| Formula | System | Functional | Remark | Result |
|---|---|---|---|---|
| N absorbed interstitially just under the (0001) surface of Ru | N: 1.7 at./nm², strongest-binding site ≤ 2.15 Å deep | BEEF-vdW on rescaled rev-vdW-DF2 geometries | the same calculation in rev-vdW-DF2 missed its lab check on pure metals | absorption energy (N taken from gaseous NH3 minus 3/2 H2, negative if exothermic) 2.03 eV; energy relative to N on the surface 2.20 eV |
| interstitial N in the subsurface of Ni/Si-terminated NiSi(111) | axes b < a < c, 1.3 N atoms/nm², most stable site 2.15 to 4.3 Å deep | BEEF-vdW on rescaled rev-vdW-DF2 geometries | the same calculation in rev-vdW-DF2 missed its lab check on pure metals | absorption energy (N taken from gaseous NH3 minus 3/2 H2, negative if exothermic) 2.25 eV; energy relative to N on the surface 2.05 eV |
| F absorbed interstitially just under the (110) surface of Mo | 1.8 × 10¹⁴ F atoms/cm², most stable position in the 2.15–4.3 Å depth range | r²SCAN+rVV10 on rescaled rev-vdW-DF2 geometries | the same calculation in rev-vdW-DF2 missed its lab check on pure metals | absorption energy (F taken from gaseous HF minus ½ H2, negative if exothermic) 3.88 eV; energy relative to F on the surface 5.43 eV |